Computed values

Formula	Space group	Theory	Remark	E$_{form}$ [eV/atom]
Al4NP2As	P-4m2	PET-OMat-S (machine-learned potential)	-	-0.59
Mg$_{2}$Pb$_{4}$S$_{3}$Se$_{3}$	Cm	PBEsol	-	-0.77
MoRuAl	I4mm	PBEsol	-	-0.37
Hf2GaC	R-3m	WC	doubtful: it includes the strain energy of another functional's geometry	-0.83
Al$_{2}$SeSCl$_{2}$	P$\bar{1}$	optB88-vdW	doubtful: it includes the strain energy of another functional's geometry	-1.43
SrSn$_{2}$Te$_{3}$	P$\bar{3}$m1	TM	-	-0.76
MgAgZn	I4mm	r²SCAN	-	-0.12
ZrTaNbRu$_{3}$	P4mm	vdW-DF-C09	doubtful: it includes the strain energy of another functional's geometry	-0.37
delafossite AgInO2	R-3m	LDA	doubtful: it includes the strain energy of another functional's geometry	-1.30
Zr4N	Pm-3m	LDA	doubtful: it includes the strain energy of another functional's geometry	-0.97
CaLa2Cd3	P4/mmm	SevenNet-0 (machine-learned potential)	-	-0.35
NaRbO$_{2}$	Imm2	HSE06	-	-0.97